According to ωB97X-D3(BJ), the gas-phase addition MoO2Br2 + CH3OH → MoO(CH3O)(OH)Br2 has a separation in the product of the hydrogen and oxygen atoms whose bond was cleaved of 4.14 Å, a H–O Mayer bond order in the product (broken bond) of 0.00, a r(Mo–O) for the bond formed in the product of 1.83 Å, a Mayer bond order of the new Mo-O bond in the product of 1.10, a r(H–O) for the bond formed in the product of 0.96 Å and a Mayer bond order of the new H-O bond in the product of 0.94.
According to ωB97X-D3(BJ), the transition state of the gas-phase silylation Rh(acac)3 + SiH4 → Rh(SiH3)(acac)2 + Hacac (singlet path; Hacac: acetylacetone (enol), acac: acetylacetonate) has a forming H–O bond length of 1.46 Å and a Mayer bond index for the forming H-O bond of 0.27.
According to ωB97X-V, the gas-phase reaction RuO4 + HOSiH2OSiH2OH → RuO3(OSiH2OSiH2OH)(OH) (second reactant: a molecular model of a pair of neighbouring silanols; surface modeled: silica) (remark: the new group bends back onto the metal, which a surface may not allow; a species has a lower, rearranged form) has a separation in the product of the hydrogen and oxygen atoms whose bond was cleaved of 1.91 Å, a H–O Mayer bond order in the product (broken bond) of 0.00, a r(Ru–O) for the bond formed in the product of 1.98 Å, a Mayer bond order of the new Ru-O bond in the product of 0.69, a r(H–O) for the bond formed in the product of 0.97 Å and a Mayer bond order of the new H-O bond in the product of 0.93.
According to ωB97X-D3(BJ), the product complex of the gas-phase reaction Hf(CH3O)3Cp + Si(OH)(CH3)(OSiH3)2 → Hf(OSi(CH3)(OSiH3)2)(CH3O)2Cp + CH3OH (singlet; second reactant: a molecular model of a silanol beside a methyl; surface modeled: a low-k organosilicate) has a hydrogen–oxygen distance for the bond that the reaction forms of 0.98 Å and a Mayer bond order for the hydrogen–oxygen bond established in the course of the reaction of 0.89.
At the ωB97X-D3(BJ) level, the transition state of the gas-phase protolysis Co(acac)2 + HCOOH → Co(HCOO)(acac) + Hacac (quartet path; Hacac: acetylacetone (enol), acac: acetylacetonate) shows a forming H–O bond length of 1.00 Å and a Mayer bond index for the forming H-O bond of 0.86.
According to ωB97X-D3(BJ), the transition state of the gas-phase reaction Mo(cyclo[CH2CHCHCHCHCHCH])(CO)2 + HOSiH2OSiH2OH → MoH(cyclo[CH2CHCHCHCHCHCH])(OSiH2OSiH2OH)(CO)2 (singlet path; second reactant: a molecular model of a pair of neighbouring silanols; surface modeled: silica) has a H···O separation in the bond undergoing cleavage of 1.40 Å, a MBO of the breaking H–O bond of 0.23, a forming Mo–H bond length of 1.70 Å, a Mayer bond index for the forming Mo-H bond of 0.56, a forming Mo–O bond length of 2.22 Å and a Mayer bond index for the forming Mo-O bond of 0.32.
At the ωB97X-D3(BJ) level, the transition state of the gas-phase reaction Mo(cyclo[CH2CHCHCHCHCHCH])(CO)2 + C6H5OH → MoH(cyclo[CH2CHCHCHCHCHCH])(OC6H5)(CO)2 (singlet path; second reactant: a molecular model of a phenolic hydroxyl; surface modeled: an oxidised carbon mask, or a resist) shows a H···O separation in the bond undergoing cleavage of 1.45 Å, a MBO of the breaking H–O bond of 0.23, a forming Mo–H bond length of 1.69 Å, a Mayer bond index for the forming Mo-H bond of 0.56, a forming Mo–O bond length of 2.19 Å and a Mayer bond index for the forming Mo-O bond of 0.41.
At the ωB97X-D3(BJ) level, the transition state (TS) of H2O(g) + Si(CH3)(OSiH3)3(g) → CH4(g) + Si(OH)(OSiH3)3(g) (singlet path; second reactant: a molecular model of a methyl; surface modeled: a low-k organosilicate) shows a H···O separation in the bond undergoing cleavage of 1.27 Å, a MBO of the breaking H–O bond of 0.36, a Si···C separation in the bond undergoing cleavage of 2.13 Å, a MBO of the breaking Si–C bond of 0.65, a forming H–C bond length of 1.33 Å and a Mayer bond index for the forming H-C bond of 0.46.
At the ωB97X-D3(BJ) level, the reactant complex of the gas-phase reaction Al(CH3CH(CH3)O)(CH3)2 + B(OH)(OSiH3)2 → Al(OB(OSiH3)2)(CH3)2 + CH3CH(CH3)OH (singlet; second reactant: a molecular model of boron's hydroxyl; surface modeled: silica) shows a hydrogen–oxygen distance for the bond that the reaction forms of 3.03 Å and a Mayer bond order for the hydrogen–oxygen bond established in the course of the reaction of 0.00.
According to ωB97X-D3(BJ), the transition state of the gas-phase reaction Ru(chd)(CO)2 + Si(OH)(OSiH3)3 → RuH(OSi(OSiH3)3)(chd)(CO)2 (singlet path; second reactant: a molecular model of a lone silanol; surface modeled: silica; chd: 1,3-cyclohexadiene) has a H···O separation in the bond undergoing cleavage of 1.47 Å, a MBO of the breaking H–O bond of 0.20, a forming Ru–H bond length of 1.61 Å, a Mayer bond index for the forming Ru-H bond of 0.61, a forming Ru–O bond length of 2.18 Å and a Mayer bond index for the forming Ru-O bond of 0.39.
According to ωB97X-D3(BJ), the transition state of the gas-phase reaction H2O + SiCl(OSiH3)3 → HCl + Si(OH)(OSiH3)3 (singlet path; second reactant: a molecular model of a chloride; surface modeled: silica) has a H···O separation in the bond undergoing cleavage of 1.00 Å, a MBO of the breaking H–O bond of 0.82, a Si···Cl separation in the bond undergoing cleavage of 2.49 Å, a MBO of the breaking Si–Cl bond of 0.56, a forming H–Cl bond length of 2.03 Å and a Mayer bond index for the forming H-Cl bond of 0.17.
At the ωB97X-D3(BJ) level, the gas-phase complex formed between WOF4 and CH3OH prior to the addition step that gives W(CH3O)(OH)F4 (multiplicity = 1) shows a scissile H–O bond distance of 0.97 Å, a MBO of the H–O bond that breaks in the reaction of 0.93, a tungsten–oxygen distance for the bond that the reaction forms of 2.18 Å, a Mayer bond order for the tungsten–oxygen bond established in the course of the reaction of 0.44, a hydrogen–oxygen distance for the bond that the reaction forms of 3.43 Å and a Mayer bond order for the hydrogen–oxygen bond established in the course of the reaction of 0.00.
According to ωB97X-D3(BJ), the transition state of the gas-phase reaction Hf(CH3O)3Cp + SiH3OH → Hf(OSiH3)(CH3O)2Cp + CH3OH (singlet path; second reactant: a molecular model of a lone silanol, in its smallest model; surface modeled: silica) has a forming H–O bond length of 1.24 Å and a Mayer bond index for the forming H-O bond of 0.43.
According to ωB97X-D3(BJ), the gas-phase reaction Ru(cymene) + Si(OH)4 → RuH(OSi(OH)3)(cymene) (second reactant: a molecular model of a silanol, in a model with no Si-H; surface modeled: silica; cymene: p-cymene) has a separation in the product of the hydrogen and oxygen atoms whose bond was cleaved of 2.46 Å, a H–O Mayer bond order in the product (broken bond) of 0.00, a r(Ru–H) for the bond formed in the product of 1.60 Å, a Mayer bond order of the new Ru-H bond in the product of 0.93, a r(Ru–O) for the bond formed in the product of 1.97 Å and a Mayer bond order of the new Ru-O bond in the product of 0.59.
At the ωB97X-V level, the transition state of the gas-phase reaction MoOF4 + Si(OH)(OSiH3)3 → Mo(OSi(OSiH3)3)(OH)F4 (singlet path; second reactant: a molecular model of a lone silanol; surface modeled: silica) shows a H···O separation in the bond undergoing cleavage of 1.31 Å, a MBO of the breaking H–O bond of 0.31, a forming Mo–O bond length of 2.05 Å, a Mayer bond index for the forming Mo-O bond of 0.67, a forming H–O bond length of 1.15 Å and a Mayer bond index for the forming H-O bond of 0.57.
According to DFT-r2SCAN, the H-O pair, with H interstitial and O substituting off-center for Ir, in cubic Ir (Fm-3m) (periodic simulation cell of 108 sites) has a H–O separation in the most stable configuration found of 2.38 Å.
At the ωB97X-D3(BJ) level, the pre-reaction complex of the gas-phase reaction Si(OCH3)3(CH2CH2CH3) + SiH(OSiH3)3 → Si(OCH3)2(CH2CH2CH3)(Si(OSiH3)3) + CH3OH (singlet; second reactant: a molecular model of a hydride; surface modeled: silica) shows a hydrogen–oxygen distance for the bond that the reaction forms of 2.82 Å and a Mayer bond order for the hydrogen–oxygen bond established in the course of the reaction of 0.00.
At the ωB97X-D3(BJ) level, the reactant complex (RC) for gas-phase formation of MoH(OSiF(OSiH3)2)(CO)5 from Mo(CO)5 and SiF(OH)(OSiH3)2 (singlet; second reactant: a molecular model of a silanol beside a fluoride; surface modeled: silica) shows a scissile H–O bond distance of 0.96 Å, a MBO of the H–O bond that breaks in the reaction of 0.91, a molybdenum–hydrogen distance for the bond that the reaction forms of 2.90 Å, a Mayer bond order for the molybdenum–hydrogen bond established in the course of the reaction of 0.00, a molybdenum–oxygen distance for the bond that the reaction forms of 2.34 Å and a Mayer bond order for the molybdenum–oxygen bond established in the course of the reaction of 0.17.
At the ωB97X-D3(BJ) level, the gas-phase reaction MoO2Br2 + B(OH)(OSiH3)2 → MoO(OB(OSiH3)2)(OH)Br2 (second reactant: a molecular model of boron's hydroxyl; surface modeled: silica) shows a separation in the product of the hydrogen and oxygen atoms whose bond was cleaved of 4.08 Å, a H–O Mayer bond order in the product (broken bond) of 0.00, a r(Mo–O) for the bond formed in the product of 1.85 Å, a Mayer bond order of the new Mo-O bond in the product of 0.95, a r(H–O) for the bond formed in the product of 0.97 Å and a Mayer bond order of the new H-O bond in the product of 0.92.
At the ωB97X-D3(BJ) level, the gas-phase reaction Ru(tmm)(CO)2 + Si(OH)(NH2)3 → RuH(OSi(NH2)3)(tmm)(CO)2 (second reactant: a molecular model of a silanol on nitride; surface modeled: silicon nitride; tmm: trimethylenemethane) (remark: the new group bends back onto the metal, which a surface may not allow; a species has a lower, rearranged form; a species is a high-lying triplet, not what would really form) shows a separation in the product of the hydrogen and oxygen atoms whose bond was cleaved of 2.68 Å and a H–O Mayer bond order in the product (broken bond) of 0.00.
At the ωB97X-D3(BJ) level, the product complex of the gas-phase reaction CH3CH2OH + Si(OH)3(Si(OH)3) → SiH(OH)3 + Si(OH)3(OCH2CH3) (singlet; second reactant: a molecular model of an oxygen vacancy, which is an Si-Si bond; surface modeled: silica) shows a scissile H–O bond distance of 4.78 Å, a MBO of the H–O bond that breaks in the reaction of 0.00, an internuclear distance R(Si-Si) of the bond that undergoes scission of 4.01 Å, a Mayer bond order of the Si-Si bond cleaved in the reaction of 0.00, a hydrogen–silicon distance for the bond that the reaction forms of 1.48 Å and a Mayer bond order for the hydrogen–silicon bond established in the course of the reaction of 0.96.
At the ωB97X-D3(BJ) level, the reactant complex of the gas-phase reaction Ru(tmm)(CO)2 + HOSiH2OSiH2OH → RuH(OSiH2OSiH2OH)(tmm)(CO)2 (singlet; second reactant: a molecular model of a pair of neighbouring silanols; surface modeled: silica; tmm: trimethylenemethane) shows a scissile H–O bond distance of 0.96 Å, a MBO of the H–O bond that breaks in the reaction of 0.93, a ruthenium–hydrogen distance for the bond that the reaction forms of 3.45 Å, a Mayer bond order for the ruthenium–hydrogen bond established in the course of the reaction of 0.00, a ruthenium–oxygen distance for the bond that the reaction forms of 3.34 Å and a Mayer bond order for the ruthenium–oxygen bond established in the course of the reaction of 0.00.
At the ωB97X-D3(BJ) level, the reactant complex of the gas-phase reaction Ru(cymene) + Si(OH)4 → RuH(OSi(OH)3)(cymene) (triplet; second reactant: a molecular model of a silanol, in a model with no Si-H; surface modeled: silica; cymene: p-cymene) shows a scissile H–O bond distance of 0.96 Å, a MBO of the H–O bond that breaks in the reaction of 0.93, a ruthenium–hydrogen distance for the bond that the reaction forms of 2.80 Å, a Mayer bond order for the ruthenium–hydrogen bond established in the course of the reaction of 0.00, a ruthenium–oxygen distance for the bond that the reaction forms of 2.28 Å and a Mayer bond order for the ruthenium–oxygen bond established in the course of the reaction of 0.21.
According to ωB97X-D3(BJ), the reactant complex of the gas-phase reaction MoO2Br2 + Si(OH)(NH2)3 → MoO(OSi(NH2)3)(OH)Br2 (singlet; second reactant: a molecular model of a silanol on nitride; surface modeled: silicon nitride) has a scissile H–O bond distance of 0.97 Å, a MBO of the H–O bond that breaks in the reaction of 0.92, a molybdenum–oxygen distance for the bond that the reaction forms of 3.82 Å, a Mayer bond order for the molybdenum–oxygen bond established in the course of the reaction of 0.00, a hydrogen–oxygen distance for the bond that the reaction forms of 2.04 Å and a Mayer bond order for the hydrogen–oxygen bond established in the course of the reaction of 0.03.
According to ωB97X-V, the transition state of the gas-phase reaction MoOCl4 + Si(OH)(CH3)(OSiH3)2 → Mo(OSi(CH3)(OSiH3)2)(OH)Cl4 (singlet path; second reactant: a molecular model of a silanol beside a methyl; surface modeled: a low-k organosilicate) has a H···O separation in the bond undergoing cleavage of 1.35 Å, a MBO of the breaking H–O bond of 0.27, a forming Mo–O bond length of 2.06 Å, a Mayer bond index for the forming Mo-O bond of 0.63, a forming H–O bond length of 1.11 Å and a Mayer bond index for the forming H-O bond of 0.61.
According to ωB97X-D3(BJ), the reactant complex of the gas-phase reaction CH3C(O)OH + SiH(OSiH3)3 → H2 + Si(OSiH3)3(OC(O)(CH3)) (singlet; second reactant: a molecular model of a hydride; surface modeled: silica) has a scissile H–O bond distance of 0.98 Å, a MBO of the H–O bond that breaks in the reaction of 0.94, a scissile Si–H bond distance of 1.46 Å, a MBO of the Si–H bond that breaks in the reaction of 0.99, a H–H distance (bond formed in the reaction) of 3.28 Å and a MBO(H–H) for the bond made in the reaction of 0.00.
At the ωB97X-D3(BJ) level, the gas-phase reaction Mo(CO)5 + Si(OH)(CH3)(OSiH3)2 → MoH(OSi(CH3)(OSiH3)2)(CO)5 (second reactant: a molecular model of a silanol beside a methyl; surface modeled: a low-k organosilicate) (remark: the product's new H bridges the metal and a ligand's carbon) shows a separation in the product of the hydrogen and oxygen atoms whose bond was cleaved of 2.59 Å, a H–O Mayer bond order in the product (broken bond) of 0.02, a r(Mo–H) for the bond formed in the product of 1.79 Å, a Mayer bond order of the new Mo-H bond in the product of 0.52, a r(Mo–O) for the bond formed in the product of 2.07 Å and a Mayer bond order of the new Mo-O bond in the product of 0.62.
At the ωB97X-D3(BJ) level, the transition state of the gas-phase reaction CoCp(CO) + Si(OH)(NH2)3 → CoH(OSi(NH2)3)Cp(CO) (triplet path; second reactant: a molecular model of a silanol on nitride; surface modeled: silicon nitride) shows a H···O separation in the bond undergoing cleavage of 1.76 Å, a MBO of the breaking H–O bond of 0.08, a forming Co–H bond length of 1.45 Å, a Mayer bond index for the forming Co-H bond of 0.71, a forming Co–O bond length of 2.10 Å and a Mayer bond index for the forming Co-O bond of 0.50.
At the ωB97X-D3(BJ) level, the transition state of the gas-phase reaction RuO4 + HOSiH2OSiH2OH → RuO3(OSiH2OSiH2OH)(OH) (singlet path; path: proton relay through the neighboring OH; second reactant: a molecular model of a pair of neighbouring silanols; surface modeled: silica) shows a H-O distance (shorter forming bond) of 1.04 Å, a H-O Mayer bond order (shorter forming bond) of 0.77, a H-O distance (longer forming bond) of 1.16 Å and a H-O Mayer bond order (longer forming bond) of 0.57.
According to ωB97X-D3(BJ), the homogeneous gas-phase Ta((CH3)3CN)(N(CH3)2)3 + CH3OH reaction producing Ta((CH3)3CNH)(N(CH3)2)3(CH3O) has a separation in the product of the hydrogen and oxygen atoms whose bond was cleaved of 3.69 Å, a H–O Mayer bond order in the product (broken bond) of 0.00, a r(Ta–O) for the bond formed in the product of 1.96 Å, a Mayer bond order of the new Ta-O bond in the product of 0.96, a r(H–N) for the bond formed in the product of 1.01 Å and a Mayer bond order of the new H-N bond in the product of 0.91.
At the ωB97X-D3(BJ) level, the gas-phase reaction MoOCl4 + SiH3OH → Mo(OSiH3)(OH)Cl4 (second reactant: a molecular model of a lone silanol, in its smallest model; surface modeled: silica) shows a separation in the product of the hydrogen and oxygen atoms whose bond was cleaved of 4.10 Å, a H–O Mayer bond order in the product (broken bond) of 0.00, a r(Mo–O) for the bond formed in the product of 1.80 Å, a Mayer bond order of the new Mo-O bond in the product of 1.16, a r(H–O) for the bond formed in the product of 0.97 Å and a Mayer bond order of the new H-O bond in the product of 0.92.
At the ωB97X-D3(BJ) level, the transition state of the gas-phase addition MoO2(acac)2 + H2O → MoO(acac)2(OH)2 (singlet path; acac: acetylacetonate) shows a H···O separation in the bond undergoing cleavage of 1.22 Å, a MBO of the breaking H–O bond of 0.46, a forming Mo–O bond length of 2.18 Å, a Mayer bond index for the forming Mo-O bond of 0.69, a forming H–O bond length of 1.19 Å and a Mayer bond index for the forming H-O bond of 0.49.